First-principles data

| Compound | Symmetry | Method | Elastic stiffness C11 [GPa] | Elastic stiffness C12 [GPa] | Elastic stiffness C13 [GPa] | Elastic stiffness C33 [GPa] | Elastic stiffness C44 [GPa] | Elastic stiffness C66 [GPa] |
|---|---|---|---|---|---|---|---|---|
| CaInPt₂Si | P4/nmm | r2SCAN | 145 | 83.4 | 109 | 180 | 36.9 | 18.0 |